Computed values

Q: What does rev-vdW-DF2 give for AlInO3 (Cmc21)?
A: The onset of strong absorption (10 per μm) is 3.785 eV, the reflectance at 589 nm is 11.34 %, the refractive index at 589 nm is 2.015, the extinction coefficient at 589 nm is 0.000, the refractive index at 193 nm is 2.122 and the extinction coefficient at 193 nm is 0.537.

Q: What does DFT-PBEsol give for the (11-20) face of Ag3Co4Ir (P3m1) (t_film = 6.7 Å)?
A: The density of states within about 0.2 eV of the Fermi level is 0.879 states/eV per atom, the spin polarisation near the Fermi level is -45.14 % and the largest spin moment on one atom is 1.944 μB.

Task: estimate the SCAN+rVV10 result for the (100) face of Al2ZnW (I-4m2) (t_film = 5.5 Å).
Answer: work function 4.51 eV

Task: estimate the AM05 result for a slab cut parallel to the (10-10) plane of Ag2LaLiP2 (slab thickness of about 15 Å, surface indexed in the ordered cell).
Answer: electron affinity 4.34 eV

Task: estimate the DFT (LDA) result for the (010) surface of HfNb3CN2 (Imm2) (11.1 Å film) (remark: doubtful: it includes the strain energy of another functional's geometry).
Answer: surface energy 2.14 J/m²

Q: What does DFT-r2SCAN give for CuFe2S3 (Pnma)?
A: The volume is 15.3 Å³ per atom.

Task: estimate the mTASK result for the (11-20) face of AlZnPS (R3m) (t_film = 9.6 Å).
Answer: electron affinity 3.14 eV

Q: What does DFT-HSE06 give for the (10-10) face of ZnCo3 (R-3m) (t_film = 6.5 Å)?
A: The density of states within about 0.2 eV of the Fermi level is 0.197 states/eV per atom, the spin polarisation near the Fermi level is 25.60 % and the largest spin moment on one atom is 2.244 μB.

Task: estimate the DFT-PBEsol result for a neutral Se vacancy (site 4 of 4) in a sheet of Hf3TaSe8 (36-atom cell).
Answer: density of states within about 0.4 eV of the Fermi level 0.306 states/eV per atom

Q: What does vdW-DF2 give for the C_{S} defect in kesterite-type SnZnCu2S4 (1 in every 16 substituted) (remark: doubtful)?
A: The net spin moment of the cell is 0.146 μB and the largest spin moment on one atom is 0.036 μB.

Q: What does r2SCAN+D3(BJ)-ATM+SOC give for the V_{Ge}^× defect (next to 2 C) in Ge3C2 (Imm2) (30 atoms/cell)?
A: The density of states within about 0.4 eV of the Fermi level is 0.140 states/eV per atom.

Task: estimate the DFT-r2SCAN result for the Bi_{Zr} defect (site 2 of 2) in Zr3Sc2CaN6 (P-1) (1 in every 9 substituted).
Answer: density of states within about 0.4 eV of the Fermi level 0.188 states/eV per atom

Task: estimate the v2-sregTM result for the (110) face of AuNi2Pt3 (P4/mmm) (t_film = 3.9 Å).
Answer: net moment 0.51 μB per atom

Q: What does DFT-PBEsol give for the (10-10) face of Zn3Ni2IrZr3 (P-62m) (t_film = 18.3 Å)?
A: The density of states within about 0.2 eV of the Fermi level is 0.789 states/eV per atom.

Task: estimate the rVV10 result for the Pb_{Ta} defect in 1T-TaS2 (P-3m1) (1 in every 18 substituted).
Answer: substitution energy 3.41 eV

Q: What does r2SCAN+SOC give for InMg2Rh3 (P4/mmm)?
A: The density of states within about 0.4 eV of the Fermi level is 0.442 states/eV per atom.